Computed values

Task: estimate the r2SCAN result for a Zn atom (bonded to 4 O; 3.85 Å from the defect) at an O vacancy with one H 3.9 Å away (charge -1; as H on metal; the missing O was bonded to 4 Zn; the metals nearest to the vacant site are Zn at 1.6 Å, Zn at 1.8 Å, Zn at 1.9 Å, Zn at 2.1 Å and Zn at 2.9 Å) in gallium zinc oxide (amorphous, 1 Ga per 2 Zn) (remark: such values missed their lab check; a learned potential made the glass; it may ionize in a larger cell; metals trap two of the electrons, and in HSE06 such forms are almost never as stable as charge +1).
Answer: ⁶⁷Zn NMR quadrupolar coupling parameter C_Q 30.9 MHz and asymmetry η<sub>Q</sub> of the quadrupole coupling tensor 0.70

Task: estimate the r2SCAN result for Zn in an interstitial position (Zn<sub>i</sub>) in rhombohedral barium titanate (remark: a lower state may be missing).
Answer: no. of unpaired e⁻ (charge +2) 0.0 and no. of unpaired e⁻ (charge +1) 1

Task: estimate the HSE06-D3(BJ) result for the band of the Si-O stretch of OH bonded to Si (mixed with the motion of the slab's own bonds; one mode per cell) at the reacting site after the step O-HfBr3* + H2S → O-HfBr2(SH)* + HBr (earlier: HfBr4 binds at O-H and loses Br as HBr) on hydroxylated α-cristobalite SiO<sub>2</sub>(101) (single silanols, 4.9 OH/nm²) (simulation cell of 1.6 nm²) (remark: the product may have lower forms).
Answer: mean length of the bonds involved in the stretch 1.610 Å

Task: estimate the DLPNO-CCSD(T)/CBS//B3LYP-D4 plus ωB97M-V/SMD solvation result for S(O)<sub>2</sub>(OH)(OOH) + SiH(OSiH<sub>3</sub>)<sub>3</sub> → H<sub>2</sub>SO<sub>4</sub> + Si(OH)(OSiH<sub>3</sub>)<sub>3</sub> (in water) (1 M undissociated species in pure water, implicit solvent only) (remark: checked against only a few measurements).
Answer: ΔG at 25 °C -474.5 kJ mol⁻¹